Simulation summary

With AM05, we obtain for monoclinic VAg2BaSe2S2 in C2, No. 5 (remark: doubtful: it includes the strain energy of another functional's geometry) an energy of mixing from BaAg2VS4 and BaAg2VSe4 in the I222 structure of 4.811 meV/atom.